r2SCAN run on Ti₂Pt₂GaBi in I4̄2d, tetragonal finished: ratio of bulk to shear moduli (K/G) = 2.64, vl = 4.39 km s⁻¹, transverse wave speed cT = 2.20 km s⁻¹, Debye velocity = 2.47 km s⁻¹, ΘD = 273 K, minimal lattice thermal conductivity (k_min) = 0.68 W m-1 K-1